Simulation summary

In experiments on Ni3B (orthorhombic, Pnma), the formation enthalpy is -88.9 kJ/mol (298 K). MACE-MPA-0 (machine-learned potential) gives Ni3B [I-42m, #121] a formation energy per atom of -0.22 eV per atom.
MACE-MPA-0 (machine-learned potential) predicts that ScZrNO2 [I2_12_12_1, #24] has a formation energy per atom of -2.74 eV per atom.
GGA-PBEsol predicts that Zr2Pd2Sn [P4/mbm, #127] has a formation energy per atom of -0.75 eV per atom.
r²SCAN predicts that Mn2IrCo2PtAl2 [Imma] (remark: doubtful: it includes the strain energy of another functional's geometry) has a formation energy per atom of -0.64 eV per atom.